Computed values

PtWO4 [Cmmm] | r2SCAN+U | atomic volume: 14.7 A^3/atom